Computed values

DFT (r2SCAN) gives tetragonal NdO4Pa [I41/amd] a mass per unit volume of 8.91 g/cm³ and an energy relative to competing phases of 23 meV per atom.
r2SCAN+rVV10 predicts that hexagonal CsIn5Ni3 [P6/mmm] has a mass per unit volume of 6.40 g/cm³, an energy relative to competing phases of 51 meV per atom, a cohesion energy of 3.39 eV/atom and a N(E_F) of 0.31 per eV per atom.
r2SCAN+rVV10 gives cubic BeO4Zn3 [P-43m] (without spin polarization) a mass per unit volume of 5.45 g/cm³ and a cohesion energy of 4.49 eV/atom.
r2SCAN+U gives tetragonal O7W2Y2 [I41/a] a mass per unit volume of 7.95 g/cm³ and an energy relative to competing phases of 46 meV per atom.